First-principles data

Crystal; Space group; System; Method; Remark; Result
hydrogenated a-SiCN containing 39 atom % H (Si36N22C28H54 supercell); -; reaction Si-C + HCl → Si-Cl + H-C of one molecule with one Si-C bond, at one 1.91 Å bond picked as typical, with the attacked Si bonded to 1 N and 3 C, and the leaving C to 4 Si at angles of 99°, 102° and 108° to the bond; r²SCAN+rVV10; "this method missed its lab check on reaction energies; the glass is a bond-switching model; the molecule splits at another bond first"; "free energy change of the reaction at 25 °C with every gaseous species at 1 bar 0.91 eV; free energy change of the reaction at 400 °C with every gaseous species at 1 bar 1.51 eV; free energy change of the reaction at 900 °C with every gaseous species at 1 bar 2.27 eV"
amorphous InGaZnO4; -; "Ga atom (bonded to 4 O; 3.01 Å from the defect) at an O vacancy (charge 0; the missing O was bonded to 2 In and 2 Zn; nearest metals In at 1.7 Å, Zn at 1.8 Å, In at 2.4 Å, Ga at 3.0 Å and Zn at 3.5 Å)"; LAK on r²SCAN geometries; "such values missed their lab check; a learned potential made the glass; includes a lasting rearrangement of the glass; the sign means little, as η is near 1"; NQCC C_Q for Ga-71 7.4 MHz
adsorbed N atom on Ru(0001); -; -; rev-vdW-DF2; -; shortest adsorbate-to-substrate N–Ru bond distance 1.92 Å
ZB GaAs; -; beryllium–arsenic defect pair (Be_Ga–As_Ga), charge -1, Cs symmetry, local vibrational mode: the highest of 3; RPBE at r²SCAN's lattice; -; harmonic vibrational frequency (64-site supercell, single k-point) 497 1/cm
polar orthorhombic (Pca21) Hf0.5Zr0.5O2 with Ce on 12.5% of the cation sites; -; (001) film at 0% biaxial strain, one quasi-random Hf14Zr14Ce4O64 cell, single domain, axis 1 the long one and 3 along the polarization as counted from fluorite; r²SCAN+rVV10; not checked against measurements; "e33 piezoelectric coefficient -1.64 C m⁻²; e31 piezoelectric coefficient -1.47 C m⁻²; e32 piezoelectric coefficient -1.56 C m⁻²; e15 piezoelectric coefficient -0.17 C m⁻²; e24 piezoelectric coefficient 0.68 C m⁻²"
gas-phase silylation TS for SiH3N(CH3)2 + SiHCl3 → SiH3SiCl3 + HN(CH3)2; -; singlet path, step 1 of 2; ωB97X-D3(BJ); -; "r_H–N (bond formed during the reaction) 1.03 Å; Mayer bond order of the H–N bond formed in the reaction 0.87"
[Cu(C3H4N2)(H2O)5]²⁺(aq) + C3H4N2(aq) ⇌ [Cu(C3H4N2)2(H2O)4]²⁺(aq) + H2O; -; ligand, in any protonation state: pyrazole; PBE0-D3(BJ)/SMD//B3LYP-D4 with 12 explicit outer waters; "the same calculation in ωB97M-V/SMD missed its lab check; the method's mean absolute error on like measurements is 2.2 log units"; decadic logarithm of the complexation constant at 25 °C 5.0
the gas-phase dissociative electron attachment e⁻ + ZnMe(dmae) → ZnMe + dmae⁻; -; dmae: 2-dimethylaminoethoxo; r²SCAN-D4//ωB97X-D3(BJ); not checked against measurements; thermochemical threshold at 0 K 2.35 eV
unsaturated bond on a Si atom bonded to three other Si atoms, close to the interface of HfO2 on Si(001); -; 0.6 Å into the Si from interface 1, the upper (001) face of Si against HfO2, total charge +1, reaction: Si-H + H in a bond of the channel → bare Si + H2; HISS + transition-state theory with a kT/h prefactor; "one path at one site in one model; the same calculation in HSE06 missed its lab check"; "log₁₀ of the forward reaction rate (s⁻¹) including zero-point energy at 125 °C -21.7; log₁₀ of the forward reaction rate (s⁻¹) including zero-point energy at 400 °C -7.3; log10 of the ZPE-corrected reverse rate constant in s⁻¹ at 125 °C -12.2; log10 of the ZPE-corrected reverse rate constant in s⁻¹ at 400 °C -1.7"
gas-phase dissociation AlH(SMe) → Al(SMe) + H; -; -; r²SCAN-D4//ωB97X-D3(BJ); not checked against measurements; bond dissociation energy (BDE) at 0 K 2.04 eV
4H-SiC; P63mc; nitrogen–hydrogen defect pair (N_i–H_i), 4H polytype, charge 0, Cs symmetry, local vibrational mode: the 4th highest of 8, a bend or wag of H across its bond to C; DFT-r2SCAN; -; isotopic shift Δω in the harmonic approximation (¹³C relative to ¹²C at a site 1.09 Å from the H of the defect) -7.0 1/cm
solid In(iPr-amd)3; -; molecular crystal, space group R3, 1 formula unit per primitive cell, an ordered model of a disordered crystal; PBE0-D4//rev-vdW-DF2; "the same calculation in rev-vdW-DF2 missed its lab check on differences between like compounds; melting and decomposition are ignored; this method overstates metal-organics' vapor pressures, on average over tenfold"; "vapour pressure at 25 °C expressed as log₁₀(p/Pa) -0.7; vapour pressure at 125 °C expressed as log₁₀(p/Pa) 4.1; vapour pressure at 175 °C expressed as log₁₀(p/Pa) 5.7; vapour pressure at 225 °C expressed as log₁₀(p/Pa) 6.9; temperature giving 1 Torr saturation vapor pressure over the solid 349 K"
AlH(CH3)2_ad → AlH(CH3)_ad + CH3_ad on CuAl2(001) (θ phase, Al-terminated, 2.2 preadsorbed acac/nm²); -; 1.83 nm² cell, acac: acetylacetonate; harmonic transition-state theory on r²SCAN+rVV10//rev-vdW-DF2; "the same calculation in rev-vdW-DF2 missed its lab check on clean surfaces' barriers; the surface itself rearranges; the layer rearranges into a higher form than its reference, and a lower one may exist; the layer has a lower arrangement that the search missed; counts from the reactant's rearranged layer"; log₁₀(k_−1/s⁻¹), reverse step, per site with θ = 1 for each reacting adsorbate, T = 300 °C 7.8
Si(111) with each topmost Si atom capped by a single H; -; "band of the Si-H stretch of SiH bonded to three Si (the lower in wavenumber of 2 such; one mode per cell) at the reacting site after the step Si-H* + SiMe3(NMe2) → Si-SiMe3* + HNMe2, 1.2 nm² cell"; rev-vdW-DF2; "not checked against measurements; the product may have lower forms"; IR band intensity per simulation cell (electric field along the surface normal) 12 km/mol
*CH2NCH2 → *CH2NCH + *H on the Ni/Si-terminated NiSi(111) facet; -; -; harmonic transition-state theory on rev-vdW-DF2; this method missed its lab check on barriers; "log10(k_1/s⁻¹), forward step, T = 200 °C 2.0; log10(k_1/s⁻¹), forward step, T = 300 °C 3.9; log10(k_1/s⁻¹), forward step, T = 400 °C 5.4; log₁₀(k_−1/s⁻¹), reverse step, per site with θ = 1 for each reacting adsorbate, T = 300 °C 4.1"
a-Si2N2O (NH2: 1.7 nm⁻², OH: 3.4 nm⁻², NH: 3.4 nm⁻²); -; reaction O-H* + SiH4 → O-SiH3* + H2, 1.18 nm² cell; rev-vdW-DF2//r²SCAN+rVV10; "r2SCAN+rVV10 missed its lab check on barriers; its edge-sharing tetrahedra may be unusually reactive; one patch of a glass that a learned potential made; the slab has a lower form"; "transition-state energy relative to the adsorbed state 1.35 eV; energy of the transition state with respect to the separated reactants 1.10 eV"
the aqueous conversion of [Zr(C2O4)(H2O)6]²⁺ (dodecahedral, singlet, ligand bound by 2 carboxyl O) to [Zr(C2HO4)(OH)(H2O)4]²⁺ (pentagonal bipyramidal, singlet, ligand bound by 2 carboxyl O, protonated at carboxyl O); -; "balanced by liquid water; ligand, in any protonation state: oxalate"; PBE0-D3(BJ)/SMD//B3LYP-D4 with no outer waters; not checked against measurements; ΔG°(25 °C) 20.1 kJ mol⁻¹
an isolated pair of neutral O and Se atoms; -; lowest electronic state found, relative to the separate atoms; scalar-relativistic PBE0; not checked against measurements; "interatomic potential energy U(r) at r = 0.15 Å 9130.2 eV; interatomic potential energy U(r) at r = 0.2 Å 5239.5 eV; interatomic potential energy U(r) at r = 0.25 Å 3357.4 eV; interatomic potential energy U(r) at r = 0.3 Å 2246.5 eV; interatomic potential energy U(r) at r = 0.35 Å 1525.1 eV; interatomic potential energy U(r) at r = 0.4 Å 1064.2 eV"
bulk ZnO; P63mc; etch reaction ZnO(s) + 2 HCl(g) + 2 THF(g) → ZnCl2(THF)2(g) + H2O(g); ωB97M-V//r²SCAN+rVV10; only r2SCAN+rVV10 has a lab check's verdict; overall reaction energy per removed atom -1.63 eV
near-interface V_Si in the Si(001)/SiO2 system, interface model 3; -; 3.3 Å into the Si from interface 2, at a site bonded to 4 Si; DFT-r2SCAN; "one site in one model; the defect moves or rebonds away from this site; a nearby site is lower; a lower state of another sort isn't counted; includes a wider rearrangement of the stack; the same calculation in HSE06 missed its lab check"; U_eff (q = 0) 0.97 eV
AlN(10-10), with one NH2 on each top Al and one H on each top N; -; "surface N atom (bonded to 3 Al, and to Al of the adsorbate; 1.7 Å below the adsorbate-free surface's top heavy atom) beside the adsorbed product of the step N-AlEt2* + NH3 → N-AlEt(NH2)* + C2H6 (earlier: AlEt3 monomer binds at N-H and loses Et as C2H6), coverage 1.08 per nm²"; r²SCAN ΔSCF on r²SCAN+rVV10 geometries; "its lab check passed, but had no case like this; the product may have lower forms"; "N 1s XPS binding energy referred to the vacuum level of the surface before adsorption and calibrated to a single measured peak 400.93 eV; binding energy offset of the nitrogen 1s photoemission peak from the substrate's own peak 0.06 eV; N 1s CLS in the initial-state approximation, relative to the substrate peak -0.02 eV; final-state contribution to the N 1s core-level shift relative to the substrate peak 0.08 eV"
short-circuited TiN(111)/Al0.67Sc0.33N(0001)/TiN(111) capacitor with a wurtzite film and N-terminated electrodes; -; 8 cation planes thick, ordered alloy with zigzag chains of the rarer cation, rock-salt TiN strained to fit the film, abrupt single-domain model; PBEsol on r²SCAN+rVV10 geometries; "the same calculation in HSE06 missed its lab check; the electrode is strained by up to 5.6%"; "electron injection barrier at the electrode from which the polarization points away 2.11 eV; Schottky barrier for electrons Φ_Bn (P toward the contact) 2.13 eV; Φ_p (P pointing away from the interface) 0.68 eV; Φ_p (P pointing toward the interface) 0.66 eV"
Σ73 (830)[001] symmetric tilt grain boundary in fcc Cu; -; -; DFT-PBEsol; not checked against measurements; W_sep (work of separation) 2.92 J m-2
clean W(110); -; "isopropoxodimethylaluminium adsorbed on a full inhibitor layer of acetylacetone (enol) (bound by Hacac → C5H7O2* + ½ H2; 2.7 per nm²), less one molecule per cell,, 1.48 nm² cell"; transition-state theory on optB88-vdW//r²SCAN+rVV10; "not checked against measurements; with estimated vibrations"; "Arrhenius activation energy of molecular desorption at 250 °C 2.20 eV; log10 of the molecular desorption rate constant in s⁻¹ at 150 °C -6.4; log10 of the molecular desorption rate constant in s⁻¹ at 250 °C -1.3; log10 of the molecular desorption rate constant in s⁻¹ at 350 °C 2.1"
bare monoclinic ZrO2(-111); -; ordered monolayer of the amine C12H27N (R-NH2 → RNH2*, R = dodecyl); BEEF-vdW on rev-vdW-DF2 geometries; "not checked against measurements; a small difference, which magnifies errors"; reaction energy ΔE_r per molecule inserted into the monolayer (from 2.25 to 4.51 molecules/nm², negative if downhill) -0.8 eV
rutile (TiO2); -; platinum at an interstitial site; DFT-r2SCAN; -; "platinum Bader net charge at a total defect charge of +4 1.51 e; platinum Bader net charge at a total defect charge of +2 0.86 e"
TeI⁺ + H + 2e⁻ channel in electron ionization of gaseous TeHI; -; -; PBE0-D3(BJ)//ωB97X-D3(BJ); not checked against measurements; thermochemical threshold at 0 K 10.81 eV
*TaCl5 + *AlI3 → *AlClI3 + *TaCl4 on Al-terminated Al3Ta(110); -; -; harmonic transition-state theory on r²SCAN+rVV10//rev-vdW-DF2; "the same calculation in rev-vdW-DF2 missed its lab check on barriers; the path may rise further; a much lower path may exist; only an estimate, as no saddle converged; further bonds break past the saddle"; "log10 k_fwd (s⁻¹ per site, unit coverages) at 200 °C -6.2; log10 k_fwd (s⁻¹ per site, unit coverages) at 300 °C -2.8; log10 k_fwd (s⁻¹ per site, unit coverages) at 400 °C -0.5"
bromellite (BeO); -; hydrogen at an interstitial site, charge +1, no free-carrier scattering, averaged over directions; PBEsol (partly with r²SCAN force constants) + T-matrix and Boltzmann transport; "the same calculation in r2SCAN missed its lab check on dopants that give free carriers; the defect's scattering is probably a little low; rough, as an atom is too loosely held to be harmonic"; "threshold defect concentration (10% decrease in lattice thermal conductivity κ_lat, 300 K) 5.5e+18 cm⁻³; threshold defect concentration (50% decrease in lattice thermal conductivity κ_lat, 300 K) 8.6e+19 cm⁻³"
amorphous Al2O3; -; reaction Al-O + H2S → Al-SH + H-O of one molecule with one Al-O bond, at one 1.75 Å bond picked as typical, with the attacked Al bonded to 4 O, and the leaving O to 3 Al at angles of 123° and 132° to the bond; PBE0-D3(BJ) on r²SCAN+rVV10 geometries; "a learned potential made the glass; the attacked bond doesn't fully break"; "calculated Γ-point band gap of the cell at the transition state 5.02 eV; calculated Γ-point band gap of the product supercell 5.01 eV"
extra Si atom adsorbed on the terminating Si layer of ThSi2-type LaSi2(101); -; top atoms shifted to the lowest form found in the cut's own cell; PBEsol + transition-state theory with r²SCAN vibrations; "the same calculation in r2SCAN missed its lab check on pure metals' adatoms; a lower path may exist"; "log₁₀(D_⊥ / cm² s⁻¹) of the defect at 300 °C, perpendicular to [010] -9.1; lg(δD) for surface mass transport, δD in cm³/s, T = 100 °C, across [010], stoichiometric crystal -26.0; lg(δD) for surface mass transport, δD in cm³/s, T = 300 °C, across [010], stoichiometric crystal -20.0; lg(δD) for surface mass transport, δD in cm³/s, T = 400 °C, across [010], stoichiometric crystal -18.4"
gas-phase reaction TiCp(OMe)3 + H2O → Ti(OH)(OMe)3 + CpH; -; -; ωB97M(2)//PBE0-D3(BJ); "not checked against measurements; the barrier from the reactants' complex may be much higher"; H_TS − ΣH(separated reactants) at 298 K, one step 88.3 kJ mol⁻¹